First-principles data

Task: estimate the DFT-r2SCAN result for Ta₃CdP₂S₂ (P6̄m2, No. 187).
Answer: crystal density 8.88 g/cm3, E_hull (compound itself excluded from the hull) 20 meV per atom, cohesive energy (E_coh) 5.68 eV per atom and density of states at the Fermi level 0.25 per eV per atom

Task: estimate the DFT-r2SCAN result for a neutral O vacancy in SrCa3Hf4O12 (R3) (O-rich).
Answer: E_form 7.11 eV

Q: What does DFT-r2SCAN give for Mn₂FeIr₅ (Amm2, No. 38)?
A: The formation enthalpy is -0.23 eV per atom.

Task: estimate the DFT-r2SCAN result for Sc₂ReSi₂ (C2/m, No. 12).
Answer: crystal density 6.28 g/cm3, E_hull (compound itself excluded from the hull) 37 meV per atom, cohesive energy (E_coh) 5.71 eV per atom and density of states at the Fermi level 0.45 per eV per atom

Q: What does r²SCAN+rVV10 give for Hg₁₄CdTe₁₅ (Pm, No. 6)?
A: The formation enthalpy is -0.14 eV per atom.

Task: estimate the r²SCAN+rVV10 result for Ba23YBiTh7S56 (Cm).
Answer: volume per atom 28.1 A^3/atom

Task: estimate the r²SCAN+rVV10 result for CsBe₁₁Hf₁₂VTe₁₂ (Cm, No. 8).
Answer: max. atomic moment 1.31 μ_B, μ_0M 0.00 T, absolute value of the spin polarization at E_F 0.00 % and energy by which FM order is favored over the best competing order -71 meV per magnetic atom

Q: What does DFT-HSE06 give for PrAlO3 (Imma) (remark: 4f levels left out)?
A: The calculated bandgap energy is 5.01 eV.